{"formula": "bare tungsten(110)", "case": "reaction [C8H18O3P]H* + MoCl5 → [C8H18O3P]MoCl4* + HCl at a full inhibitor layer of octylphosphonic acid (bound by OctPO3H2 → PC8H18O3* + ½ H2; 5.4 per nm²), simulation cell cross-section 1.48 nm²", "xc": "rev-vdW-DF2//r2SCAN+rVV10", "remark": "not checked against measurements; from a constrained structure, not a true saddle", "transition-state energy (relative to the separated reactants) [eV]": 2.25}
{"formula": "a-HfO2 with an OH site density of 6.7 sites/nm²", "case": "reaction [C6H6O3P]* + HfCl4 → Cl* + [C6H6O3P]HfCl3* at a full inhibitor layer of phenylphosphonic acid (bound by PhPO3H2 + OH* → PC6H5O3* + H* + H2O; 3.3 per nm²), simulation cell cross-section 1.19 nm²", "xc": "rev-vdW-DF2//r2SCAN+rVV10", "remark": "not checked against measurements; one patch of a glass that a learned potential made; the top may be a constrained point on the way into the layer; the top of the way in, as none of the reaction's own was located", "transition-state energy (relative to the separated reactants) [eV]": -0.30}
{"formula": "amorphous WO3 with 4.1 OH per nm² (a model of tungsten's native oxide)", "case": "reaction O-[C5H13O2Si]* + MoO2Cl2 → O-MoOCl2(O[C5H13O2Si])* at a full inhibitor layer of trimethoxy(propyl)silane (bound by Si(nPr)(OMe)3 + H* → SiC5H13O2* + CH4O; 2.0 per nm²), less one molecule per cell,, 1.46 nm² cell", "xc": "HSE06-D3(BJ)//r2SCAN+rVV10", "remark": "not checked against measurements; from a constrained structure, not a true saddle; one patch of a glass that a learned potential made", "transition-state energy (relative to the separated reactants) [eV]": 0.92, "activation barrier (from the adsorbed state) [eV]": 1.81}
{"formula": "bare copper(111)", "case": "reaction Ru(EtCp)2 → C14H17Ru* + H* (by C-H scission; Ru(EtCp)2 = bis(ethylcyclopentadienyl)ruthenium) at a full inhibitor layer of butyltrihydroxysilane (bound by Si(nBu)(OH)3 → SiC4H11O3* + ½ H2; 5.4 per nm²), simulation cell cross-section 1.48 nm²", "xc": "optB88-vdW//r2SCAN+rVV10", "remark": "not checked against measurements; a surface atom is drawn up, over an unknown barrier; from a constrained structure, not a true saddle; the reference layer relaxed to a lower form", "transition-state energy (relative to the separated reactants) [eV]": 3.03, "activation barrier (from the adsorbed state) [eV]": 3.73, "shift of the transition-state energy by the inhibitor (inhibited less uninhibited surface, each at its best site) [eV]": 2.85}
{"formula": "a-MoO3 surface (4.1 OH nm⁻²) representing the native oxide of molybdenum", "case": "reaction [C4H10O3P]* + Ru(tmm)(CO)3 → [C4H10O3P]Ru(tmm)(CO)2* + CO (Ru(tmm)(CO)3 = tricarbonyl(trimethylenemethane)ruthenium) at a full inhibitor layer of butylphosphonic acid (bound by BuPO3H2 + OH* → PC4H10O3* + H2O; 3.4 per nm²), simulation cell cross-section 1.46 nm²", "xc": "r2SCAN+rVV10", "remark": "not checked against measurements; an unconfirmed saddle; one patch of a glass that a learned potential made", "transition-state energy (relative to the separated reactants) [eV]": 1.47, "activation barrier (from the adsorbed state) [eV]": 2.01}
{"formula": "bare TaN(100), cubic phase, distorted", "case": "reaction Mo(C6H6)2 → Mo(C6H6)* + C6H6*, simulation cell cross-section 1.54 nm²", "xc": "RPBE//r2SCAN+rVV10", "remark": "r2SCAN+rVV10 missed its lab check on barriers; a structure isn't fully relaxed; from a constrained structure, not a true saddle; its electronic state is in doubt; the ideal slab's distortion is peculiar to this cell", "transition-state energy (relative to the separated reactants) [eV]": 0.90}
{"formula": "bare molybdenum(110)", "case": "reaction HfCp2Me2 → HfC6H8* + C5H5* + CH3* (in which further bonds part too; HfCp2Me2 = bis(cyclopentadienyl)dimethylhafnium), simulation cell cross-section 1.12 nm²", "xc": "optB88-vdW//r2SCAN+rVV10", "remark": "r2SCAN+rVV10 missed its lab check on barriers; a higher saddle may lie on the way; other bonds change too; the saddle covers only part of the step", "transition-state energy (relative to the separated reactants) [eV]": -1.47, "largest barrier from a minimum on the path itself [eV]": 0.31}
{"formula": "clean TiN(100) surface", "case": "reaction [C4H9S]* + GaCl3 → Cl* + [C4H9S]GaCl2 at a full inhibitor layer of butanethiol (bound by BuSH → C4H9S* + ½ H2; 5.6 per nm²), less one molecule per cell,, simulation cell cross-section 1.78 nm²", "xc": "optB88-vdW//r2SCAN+rVV10", "remark": "not checked against measurements; from a constrained structure, not a true saddle; the reference layer relaxed to a lower form; the top may be a constrained point on the way into the layer", "transition-state energy (relative to the separated reactants) [eV]": -0.07}
{"formula": "hexagonal-phase La2O3(0001) hydroxylated to 10.0 OH groups/nm²", "case": "reaction MoCl5 → MoCl4* + Cl* at a full inhibitor layer of aniline (bound by aniline + OH* → C6H6N* + H2O; 3.3 per nm²), less one molecule per cell,, simulation cell cross-section 1.20 nm²", "xc": "rev-vdW-DF2//r2SCAN+rVV10", "remark": "not checked against measurements; a surface atom is drawn up, over an unknown barrier; from a constrained structure, not a true saddle; other bonds change too; the slab has a lower form; the surface has many forms, and lower ones may exist", "transition-state energy (relative to the separated reactants) [eV]": -2.54, "shift of the transition-state energy by the inhibitor (inhibited less uninhibited surface, each at its best site) [eV]": 1.11}
{"formula": "bare ruthenium(0001)", "case": "reaction [C7H5O2]* + Ru(EtCp)2 → EtCp* + [C7H5O2]Ru(EtCp)* (Ru(EtCp)2 = bis(ethylcyclopentadienyl)ruthenium) at a full inhibitor layer of benzoic acid (bound by PhCOOH → C7H5O2* + ½ H2; 1.9 per nm²), simulation cell cross-section 1.57 nm²", "xc": "r2SCAN+rVV10", "remark": "not checked against measurements; from a constrained structure, not a true saddle; its electronic state is in doubt", "transition-state energy (relative to the separated reactants) [eV]": 3.67, "activation barrier (from the adsorbed state) [eV]": 4.63}
{"formula": "hydroxylated wurtzite ZnO(0001), with 5.6 bridging OH per nm²", "case": "reaction O-[C3H9Si]* + MoO2Cl2 → O-MoOCl2(O[C3H9Si])* at a full inhibitor layer of (dimethylamino)trimethylsilane (bound by SiMe3(NMe2) + H* → SiC3H9* + C2H7N; 2.8 per nm²), less one molecule per cell,, 1.44 nm² cell", "xc": "r2SCAN+rVV10", "remark": "not checked against measurements; an unconfirmed saddle; other bonds change too; the polar slab has an unscreened field", "transition-state energy (relative to the separated reactants) [eV]": -0.13, "activation barrier (from the adsorbed state) [eV]": 2.25}
{"formula": "bare platinum(111)", "case": "reaction Ru(tmm)(CO)3 → Ru(tmm)(CO)2* + CO* (Ru(tmm)(CO)3 = tricarbonyl(trimethylenemethane)ruthenium) at a full inhibitor layer of butylphosphonic acid (bound by BuPO3H2 → PC4H10O3* + ½ H2; 4.8 per nm²), simulation cell cross-section 1.67 nm²", "xc": "r2SCAN+rVV10", "remark": "not checked against measurements; from a constrained structure, not a true saddle; the inhibitors move aside, over an unknown barrier", "transition-state energy (relative to the separated reactants) [eV]": 2.40, "activation barrier (from the adsorbed state) [eV]": 2.77, "shift of the transition-state energy by the inhibitor (inhibited less uninhibited surface, each at its best site) [eV]": 6.10}